First-principles data

formula & case & functional & remark & shortest bond from adsorbate Ru to surface Ru [Å] & shortest C-Ru distance (adsorbate C, surface Ru) [Å] & shortest H-Ru distance (adsorbate H, surface Ru) [Å] & maximum Ru-C bond length within the adsorbate [Å] & longest C–C bond in the adsorbed species [Å] & d(Ru–H) in the adsorbate [Å] \\
\hline
Ru(C6H6)(chd) adsorbed on Ru(10-15) precovered with 5.9 CO per nm² & 1.69 nm² cell, chd: 1,3-cyclohexadiene & rev-vdW-DF2 & an adsorbate's ring lies on the surface, and has nearly left its metal & 2.63 & 2.17 & 1.96 & 2.39 & 1.54 & 1.95 \\